According to LDA, ordered Hf1.5Ti0.5Pt3 in No. 38 (remark: doubtful: it includes the strain energy of another functional's geometry) has an energy of mixing from Hf2Pt3 and Ti2Pt3 in the I4/mmm structure of 5.932 meV/atom.